Formula, System, Functional, Remark, Result
amorphous SiO2 with 4.1 OH per nm², "etch step (*O)2SiF2 + HF(g) + NH3(g) → (*O)SiF3 + *OH + NH3(g) (HF breaking the Si-O back bond, with NH3 as the proton's relay; once the site has reacted with 1 HF), at a site where one Si atom starts bonded to F at 1.57, F at 1.57, O at 1.61, O at 1.61 Å, 1.45 nm² cell", HSE06-D3(BJ)//r2SCAN+rVV10, "r2SCAN+rVV10 missed its lab check on barriers; one patch of a glass that a learned potential made; one site of one small amorphous model; the surface is metastable, as it has a lower form", activation barrier (from the adsorbed state) 0.72 eV; transition-state energy (relative to the separated reactants) -0.83 eV; reverse barrier (from an intermediate) 0.32 eV
otherwise H-saturated Ge(110), "reaction SnH3* + H* → SnH2* + H2(g) (elimination from an adsorbed fragment; the group's H leaves with the other site's H) at two bonded surface atoms (Ge-SnH3 and Ge-H), 1.36 nm² surface cell", r2SCAN+rVV10, not checked against measurements, activation barrier 1.48 eV; reverse barrier (from the adsorbed products) 0.33 eV
Si(100)(2×1) with two Cl atoms per dimer (one on each Si), "etch step Cl2(g) → Cl (on the site's neighbour Si and the site's own Sn) + Cl (on the site's own Sn), with the surface's Si-Sn (the named bond) parted (the first reaction of Cl2 near the Sn-Si back bond of (*Si)2SnCl2; once the site has reacted with 1 Cl2; Sn in place of the reacting Si atom), 1.18 nm² surface cell", r2SCAN+rVV10, this method missed its lab check on barriers; a higher saddle may lie on the way; another bond may react more easily; includes the strain of a crowded layer, activation barrier (from the adsorbed state) 0.93 eV; transition-state energy (relative to the separated reactants) 0.67 eV; reverse barrier 2.90 eV; overall barrier (largest rise from any state to a later one) 0.93 eV